We ran r2SCAN on an H atom (neighbours Zn at 1.72 Å (which has 4 O), In at 1.94 Å (5 O); nearest O at 2.50 and 2.52 Å) at an O vacancy holding one H (charge +1; as H on metal; the missing O was bonded to 3 In and 1 Zn; nearest metals Zn at 2.1 Å, In at 2.1 Å, In at 2.6 Å, In at 2.8 Å and Ga at 3.0 Å) in InGaZnO4 (amorphous) (remark: such values missed their lab check, which had only other elements; a learned potential made the glass; the structure isn't a minimum in HSE06; the sign means little, as η is near 1) and found that its ²H quadrupolar coupling constant (C_Q) is 0.036 MHz and its asymmetry parameter of the nuclear quadrupole interaction is 0.95.